Calculated properties

Mn1 Pt1 Rh1 Sc1 (space group F-43m)
functional: r²SCAN
permittivity at 633 nm (ε1): -4.5
permittivity at 633 nm (ε2): 13